First-principles data

Q: What does B3LYP-D4/C-PCM with no outer waters give for [Hg(CH3N5)(OH)(H2O)2]⁺(aq) (distorted seesaw, singlet, ligand bound by 1 ring N, protonated at ring N; ligand, in any protonation state: 5-aminotetrazolate)?
A: The Hg–N(ring) distance is 2.076 Å, the length of the Hg–O(H) bond is 2.005 Å, the shortest Hg–O(water) distance is 2.748 Å and the maximum Hg–O distance to coordinated water is 2.791 Å.

Task: estimate the B3LYP-D4/C-PCM with no outer waters result for [Hg(C6H5N3)(OH)(H2O)2]⁺(aq) (distorted seesaw, singlet, ligand bound by 1 ring N, protonated at ring N; ligand, in any protonation state: benzotriazole).
Answer: Hg–N(ring) distance 2.088 Å, length of the Hg–O(H) bond 2.006 Å, shortest Hg–O(water) distance 2.699 Å and maximum Hg–O distance to coordinated water 2.773 Å